| Compound | Case | Theory | Remark | Isotropic component of the phosphorus-31 hyperfine tensor [MHz] | Anisotropic part of the ³¹P hyperfine tensor, (A∥ − a_iso)/2 [MHz] |
|---|---|---|---|---|---|
| GaP | P vacancy defect, charge -2, spin 1/2, about C2 symmetry, nucleus: P with 4 Ga at 2.34 to 2.39 Å, 4.49 Å from the atom with the most spin, mean of 2 alike | r2SCAN on HSE06 geometries | this charge is never the stable one; the isotropic part lacks core polarization | 71.7 | 8.32 |